{"formula": "rhombohedral bismuth telluride", "case": "+0.8% uniaxial strain along [0001]", "xc": "HLE17", "effective mass of electrons [m0]": 0.15, "observed": "unstrained Bi2Te3 (tetradymite, R-3m): electron mass = 0.58 m_e (density-of-states)"}